Computed values

Calculations on C₁₄H₁₄Cl₂CoN₄ (#4) with r²SCAN+rVV10 yield an energy separation to the next valence band of the same spin of 0.00 eV and a depth of the opposite-spin valence-band top below the VBM of 0.81 eV.
Calculations on ZrPdSb (#62) with r²SCAN yield a Pd NQCC (absolute value) of 30.0 MHz, a highest-frequency Pd NQR line of 8.55 MHz, a principal EFG component Vzz at the Sb site of 11.4 ×10²¹ V/m², an EFG asymmetry parameter η at the Sb site of 0.57, a Sb NQCC (absolute value) of 150 MHz and a highest-frequency Sb NQR line of 42.6 MHz.